Pt3CoSi8 (Pm-3m) by r²SCAN => bulk modulus B 177 GPa
MgCaZn3Te5 (Imm2) by SevenNet-l3i5 (machine-learned potential) => bulk modulus B 37 GPa
MgCdZn2S4 (I-42m) by PBEsol => bulk modulus B 68 GPa
Zn2Ni2Ge (P-3m1) by SevenNet-0 (machine-learned potential) => bulk modulus B 127 GPa
SrGeS2 (Pm) by PET-OMat-S (machine-learned potential) => bulk modulus B 42 GPa
LuLaCN2O2 (P3m1) by PBEsol => bulk modulus B 120 GPa
K2Fr2OCl2 (I4/mmm) by PBEsol => bulk modulus B 14 GPa
Bi4Sc6SeS (C2/m) by SevenNet-l3i5 (machine-learned potential) => bulk modulus B 66 GPa
Ga2MgGeN4 (Pmm2) by HISS => bulk modulus B 189 GPa
Ni4Ca2B4ON (Cmmm) by PET-OMat-S (machine-learned potential) => bulk modulus B 160 GPa
ZnPdZrMg (F-43m) by PBEsol => bulk modulus B 114 GPa
BiRbSTe (R3m) by PET-OMat-S+D3(BJ) (machine-learned potential) => bulk modulus B 33 GPa
Ta4Mo3 (P6/mmm) by SevenNet-l3i5 (machine-learned potential) => bulk modulus B 230 GPa
MgCaGe (P63/mmc) by PBEsol => bulk modulus B 45 GPa
Nb3AgO8 (C2/c) by PBEsol => bulk modulus B 128 GPa
GePb3C3Sn (Amm2) by HISS => bulk modulus B 93 GPa
TiGeN2O (Cc) by MACE-MPA-0 (machine-learned potential) => bulk modulus B 59 GPa
BiAl2SbO8 (Immm) by SOGGA11 => bulk modulus B 168 GPa
MoTiTa2P4 (P3m1) by PET-MAD-S 1.6 (machine-learned potential) => bulk modulus B 160 GPa
SnY2MgN4 (I-42m) by HSE06 => bulk modulus B 119 GPa
Sn2PtBaSi (I4mm) by SevenNet-0 (machine-learned potential) => bulk modulus B 75 GPa
Cd3HgS2Se2 (P3m1) by PET-OMat-S (machine-learned potential) => bulk modulus B 47 GPa
Sn6SiS8 (F-43m) by rVV10 => bulk modulus B 14 GPa
ordered CdS0.2Se0.8 (I-4) by PET-OMAD-S (machine-learned potential) => bulk modulus B 53 GPa